HgCd2O3 (space group R-3m, no. 166) by r2SCAN -> density 8.68 g/cm³, energy above competing phases 7 meV/atom, cohesive energy 2.83 eV/atom
RbCaF3 (space group Pm-3m) by r2SCAN -> density 3.44 g/cm³, energy above competing phases -7 meV/atom, cohesive energy 4.81 eV/atom [measured: density 3.429 g/cm³ (cubic perovskite, 298 K, X-ray density)]
Pr2CuFeO6 (space group P2_1/c, no. 14) by r2SCAN+U -> density 7.04 g/cm³, energy above competing phases 1 meV/atom
Zr2Fe3Ga (space group P6_3/mmc, no. 194) by r2SCAN -> density 7.65 g/cm³, energy above competing phases 17 meV/atom, cohesive energy 5.03 eV/atom, states at Fermi level 0.80 per eV per atom
RuIr (space group P-6m2, no. 187) by r2SCAN -> density 17.58 g/cm³, energy above competing phases 21 meV/atom, cohesive energy 6.74 eV/atom, states at Fermi level 0.88 per eV per atom
Cs2Cu(SO4)2·6H2O (space group P21/c) by r2SCAN+U+rVV10 -> density 2.97 g/cm³, energy above competing phases -5 meV/atom
Tl2GeS3 (space group P-1, no. 2) by r2SCAN+rVV10 -> density 6.06 g/cm³, energy above competing phases -7 meV/atom, cohesive energy 3.50 eV/atom [measured: density 5.95 g/cm³ (triclinic, calculated from measured cell, X-ray)]
Sc6SbSe5 (space group C2/m, no. 12) by r2SCAN -> density 5.13 g/cm³, energy above competing phases 41 meV/atom, cohesive energy 4.96 eV/atom, states at Fermi level 0.55 per eV per atom
V4Zn (space group I4/mmm) by r2SCAN -> density 6.47 g/cm³, energy above competing phases 14 meV/atom, states at Fermi level 0.99 per eV per atom
Mg2Zn3Sn6 (space group Cmcm, no. 63) by r2SCAN -> density 5.99 g/cm³, energy above competing phases 178 meV/atom, cohesive energy 2.37 eV/atom, states at Fermi level 0.33 per eV per atom
Ti5In2Sb (space group I4/mmm, no. 139) by r2SCAN+rVV10 -> density 6.77 g/cm³, energy above competing phases 6 meV/atom, cohesive energy 4.45 eV/atom, states at Fermi level 0.79 per eV per atom
MgSbF5 (space group P2_1/c, no. 14) by r2SCAN -> density 4.17 g/cm³, energy above competing phases 39 meV/atom, cohesive energy 4.26 eV/atom
K3NaP2O6F2 (space group P-3m1) by r2SCAN -> density 2.67 g/cm³, energy above competing phases -8 meV/atom, cohesive energy 4.70 eV/atom
Sc4SiN3 (space group P21/m), no spin by HSE06 -> density 3.96 g/cm³
BaDy2NiO5 (space group Immm) by r2SCAN+U -> density 8.12 g/cm³, energy above competing phases 5 meV/atom
Ti4Os3Be (space group Im-3m, no. 229) by r2SCAN -> density 11.17 g/cm³, energy above competing phases 24 meV/atom, cohesive energy 6.48 eV/atom, states at Fermi level 0.13 per eV per atom
Mg8Mn3O11 (space group R-3m, no. 166) by r2SCAN+U -> density 4.14 g/cm³, energy above competing phases 14 meV/atom
delafossite CuFeO2 by r2SCAN+U -> density 5.48 g/cm³, energy above competing phases 7 meV/atom [measured: density 5.41 g/cm³ (delafossite)]
HoFe5Al7 (space group Imm2, no. 44) by r2SCAN -> density 5.60 g/cm³, energy above competing phases -3 meV/atom, states at Fermi level 0.37 per eV per atom
Ba2MnTiO6 (space group R-3m) by r2SCAN+U -> density 6.03 g/cm³, energy above competing phases 26 meV/atom
Ga4GeSb2Se (space group I-42m, no. 121) by r2SCAN+rVV10 -> density 5.39 g/cm³, energy above competing phases 27 meV/atom, cohesive energy 3.31 eV/atom
CaNbO3 (space group Pnma) by PBEsol -> density 4.98 g/cm³, energy above competing phases 54 meV/atom, states at Fermi level 0.33 per eV per atom
AcFe2H6 (space group P6/mmm) by r2SCAN -> density 6.78 g/cm³, energy above competing phases -40 meV/atom, cohesive energy 3.32 eV/atom, states at Fermi level 0.08 per eV per atom
La3N2Cl3 (space group Cmmm, no. 65) by r2SCAN+rVV10 -> density 4.76 g/cm³, energy above competing phases 26 meV/atom, cohesive energy 5.60 eV/atom